Computed values

PBE predicts that a 2D sheet of SnZrSe$_{4}$ has a mean density of states in a window of roughly ±0.2 eV centred on E$_{F}$ of 0.199 states/eV per atom.
PBE gives NbTiCa$_{2}$O$_{6}$ (space group P4/mmm, #123) (remark: doubtful) a mean density of states in a window of roughly ±0.2 eV centred on E$_{F}$ of 0.195 states/eV per atom.